MoSeTe (No. 187), biaxially strained by +2.4% in the (0001) plane
functional: LDA
calculated minimum direct band gap: 0.505 eV

K2PdCl4 (potassium palladium(II) chloride) (No. 123), biaxially strained by +0.75% in the (001) plane
functional: PET-OMAD-S+D3(BJ) (machine-learned potential)
energy relative to the unstrained structure: 0.334 meV atom⁻¹
average in-plane normal stress (+ tensile, − compressive): 0.262 GPa

Ti3MoSi8 (No. 21)
functional: GGA-PBEsol
a-axis lattice constant: 4.721 Å
b: 8.158 Å
c-axis lattice parameter: 8.488 Å
density: 4.716 g/cm³
average distance from each atom to its closest neighbor: 2.508 Å
d_min(Si–first shell): 2.494 Å

SrHfO3 (strontium hafnium oxide) (No. 140), cell parameters taken from SrTiO3
functional: GGA-PBEsol
calculated bandgap energy: 4.3 eV
measured: unstrained SrHfO3 (cubic perovskite, Pm-3m): band gap = 6.1 eV